## pristine AlN(10-10), ordered monolayer of the amine C18H39N (R-NH2 → RNH2*, R = octadecyl), packing density 2.59 molecules/nm², 2 per supercell
r²SCAN+rVV10 on rev-vdW-DF2 geometries results
remark: this kind of calculation missed its lab check; such changes were mostly too negative; protons moved, so the layer isn't quite the equation's product
change in work function on coating (the step in the vacuum level, with no band bending): -0.89 eV

## Au(111) (clean surface), ordered monolayer of the phosphonic acid C6H6F9O3P (R-PO(OH)2 → RPO3H* + ½ H2, R = 1H,1H,2H,2H-perfluorohexyl), packing density 3.43 molecules/nm², 1 per supercell
rev-vdW-DF2 results
remark: this kind of calculation missed its lab check; such changes were mostly too negative; without the herringbone reconstruction
change in work function on coating: 0.77 eV